With PBE0-D3(BJ), we obtain for gaseous MoO2Br a distance from the Mo center to the coordinated Br atom of 2.402 angstrom, a distance from the Mo center to the coordinated O atom of 1.671 angstrom, a partial charge on the central Mo from intrinsic atomic orbitals of 1.38 e and a q_Bader of the central Mo of 2.10 e.